Simulation summary

crystal & system & method & remark & result \\
\hline
isolated neutral Na–Cd diatomic system & lowest-energy state found, with respect to the isolated atoms & scalar-relativistic LDA & not checked against measurements & interaction energy ΔE_int at 0.2 Å 9616.7 eV; interaction energy ΔE_int at 0.25 Å 5905.8 eV; interaction energy ΔE_int at 0.3 Å 3878.7 eV; interaction energy ΔE_int at 0.35 Å 2698.0 eV; interaction energy ΔE_int at 0.4 Å 1938.3 eV; interaction energy ΔE_int at 0.45 Å 1402.4 eV \\
isolated neutral Cu–As diatomic system & lowest-energy state found, with respect to the isolated atoms & scalar-relativistic MP2 & not checked against measurements & interaction energy ΔE_int at 2 Å -1.726 eV \\
isolated neutral Cu–Sr diatomic system & lowest-energy state found, with respect to the isolated atoms & scalar-relativistic CCSD(T) & not checked against measurements; less sure, as one determinant describes the pair poorly & interaction energy ΔE_int at 1.1 Å 72.69 eV; interaction energy ΔE_int at 1.2 Å 46.72 eV; interaction energy ΔE_int at 1.3 Å 30.20 eV; interaction energy ΔE_int at 1.4 Å 19.64 eV \\
an isolated pair of neutral Mg and Sn atoms & lowest electronic state found, relative to the separate atoms & scalar-relativistic ωB97M-V & not checked against measurements & interaction energy ΔE_int at 1.1 Å 68.25 eV; interaction energy ΔE_int at 1.2 Å 45.62 eV; interaction energy ΔE_int at 1.3 Å 31.39 eV; interaction energy ΔE_int at 1.4 Å 21.99 eV; interaction energy ΔE_int at 1.5 Å 15.58 eV; interaction energy ΔE_int at 1.6 Å 11.05 eV \\
isolated neutral Kr–I diatomic system & lowest-energy state found, with respect to the isolated atoms & scalar-relativistic LDA & not checked against measurements & interaction energy ΔE_int at 1.3 Å 79.26 eV; interaction energy ΔE_int at 1.4 Å 55.14 eV; interaction energy ΔE_int at 1.5 Å 38.50 eV; interaction energy ΔE_int at 1.6 Å 27.09 eV; interaction energy ΔE_int at 1.8 Å 13.71 eV; interaction energy ΔE_int at 2 Å 6.778 eV \\
isolated neutral Cr–Ge diatomic system & lowest-energy state found, with respect to the isolated atoms & scalar-relativistic MP2 & not checked against measurements & interaction energy ΔE_int at 0.6 Å 679.3 eV; interaction energy ΔE_int at 0.7 Å 403.9 eV; interaction energy ΔE_int at 0.8 Å 251.7 eV; interaction energy ΔE_int at 0.9 Å 157.2 eV; interaction energy ΔE_int at 1 Å 98.00 eV; interaction energy ΔE_int at 1.1 Å 61.72 eV \\
isolated neutral O–Au diatomic system & lowest-energy state found, with respect to the isolated atoms & scalar-relativistic MP2 & not checked against measurements & interaction energy ΔE_int at 0.2 Å 9863.3 eV; interaction energy ΔE_int at 0.25 Å 6105.9 eV; interaction energy ΔE_int at 0.3 Å 3951.4 eV; interaction energy ΔE_int at 0.35 Å 2644.1 eV; interaction energy ΔE_int at 0.4 Å 1839.2 eV; interaction energy ΔE_int at 0.45 Å 1319.5 eV \\
isolated neutral Cd–Os diatomic system & lowest-energy state found, with respect to the isolated atoms & scalar-relativistic ωB97M-V & not checked against measurements; lacks spin-orbit coupling, which matters here & interaction energy ΔE_int at 1.8 Å 9.877 eV; interaction energy ΔE_int at 2 Å 3.987 eV; interaction energy ΔE_int at 2.2 Å 1.405 eV; interaction energy ΔE_int at 2.4 Å 0.295 eV; interaction energy ΔE_int at 2.6 Å -0.095 eV \\
isolated neutral Cl–Ar diatomic system & lowest-energy state found, with respect to the isolated atoms & scalar-relativistic r²SCAN & not checked against measurements & interaction energy ΔE_int at 0.15 Å 10762.5 eV; interaction energy ΔE_int at 0.2 Å 6182.5 eV; interaction energy ΔE_int at 0.25 Å 3929.6 eV; interaction energy ΔE_int at 0.3 Å 2722.0 eV; interaction energy ΔE_int at 0.35 Å 1895.5 eV; interaction energy ΔE_int at 0.4 Å 1345.0 eV \\
isolated neutral B–Te diatomic system & lowest-energy state found, with respect to the isolated atoms & scalar-relativistic PBE0 & not checked against measurements & interaction energy ΔE_int at 1 Å 52.71 eV; interaction energy ΔE_int at 1.1 Å 33.81 eV; interaction energy ΔE_int at 1.2 Å 20.67 eV; interaction energy ΔE_int at 1.3 Å 11.54 eV; interaction energy ΔE_int at 1.4 Å 5.331 eV; interaction energy ΔE_int at 1.5 Å 1.236 eV \\
isolated neutral Br–Au diatomic system & lowest-energy state found, with respect to the isolated atoms & scalar-relativistic PBE0 & not checked against measurements & interaction energy ΔE_int at 1.4 Å 34.01 eV; interaction energy ΔE_int at 1.5 Å 20.50 eV; interaction energy ΔE_int at 1.6 Å 11.71 eV; interaction energy ΔE_int at 1.8 Å 2.350 eV; interaction energy ΔE_int at 2 Å -1.349 eV; interaction energy ΔE_int at 2.2 Å -2.555 eV \\
isolated neutral W–Au diatomic system & lowest-energy state found, with respect to the isolated atoms & scalar-relativistic LDA & not checked against measurements; lacks spin-orbit coupling, which matters here & interaction energy ΔE_int at 1.8 Å 4.202 eV; interaction energy ΔE_int at 2 Å -0.979 eV; interaction energy ΔE_int at 2.2 Å -2.913 eV; interaction energy ΔE_int at 2.4 Å -3.399 eV \\
isolated neutral Si–Co diatomic system & lowest-energy state found, with respect to the isolated atoms & scalar-relativistic Hartree-Fock & not checked against measurements & interaction energy ΔE_int at 0.2 Å 7241.5 eV; interaction energy ΔE_int at 0.25 Å 4618.3 eV; interaction energy ΔE_int at 0.3 Å 3015.8 eV; interaction energy ΔE_int at 0.35 Å 2039.1 eV; interaction energy ΔE_int at 0.4 Å 1429.5 eV; interaction energy ΔE_int at 0.45 Å 1028.3 eV \\
isolated neutral Zn–Bi diatomic system & lowest-energy state found, with respect to the isolated atoms & scalar-relativistic Hartree-Fock & not checked against measurements; lacks spin-orbit coupling, which matters here & interaction energy ΔE_int at 1.1 Å 134.8 eV; interaction energy ΔE_int at 1.2 Å 86.43 eV; interaction energy ΔE_int at 1.3 Å 56.30 eV; interaction energy ΔE_int at 1.4 Å 37.24 eV; interaction energy ΔE_int at 1.5 Å 25.00 eV; interaction energy ΔE_int at 1.6 Å 17.01 eV \\
isolated neutral Y–Xe diatomic system & lowest-energy state found, with respect to the isolated atoms & scalar-relativistic ωB97M-V & not checked against measurements & interaction energy ΔE_int at 1.4 Å 69.00 eV; interaction energy ΔE_int at 1.5 Å 49.82 eV; interaction energy ΔE_int at 1.6 Å 35.57 eV; interaction energy ΔE_int at 1.8 Å 18.37 eV; interaction energy ΔE_int at 2 Å 9.571 eV; interaction energy ΔE_int at 2.2 Å 4.922 eV \\
an isolated pair of neutral Cr and Zr atoms & lowest electronic state found, relative to the separate atoms & scalar-relativistic LDA & not checked against measurements & interaction energy ΔE_int at 1.2 Å 30.82 eV; interaction energy ΔE_int at 1.3 Å 15.77 eV; interaction energy ΔE_int at 1.4 Å 6.740 eV; interaction energy ΔE_int at 1.5 Å 1.612 eV; interaction energy ΔE_int at 1.6 Å -1.394 eV; interaction energy ΔE_int at 1.8 Å -3.582 eV \\